{"compound": "aqueous [Pb(NH3)6]²⁺", "system": "distorted pentagonal pyramidal, singlet", "method": "ωB97M-V/SMD//B3LYP-D4 with no outer waters", "IAO partial charge of Pb [e]": 1.11, "IAO fragment charge averaged over the NH3 ligands [e]": 0.15, "most positive IAO partial charge among the hydrogen atoms [e]": 0.334}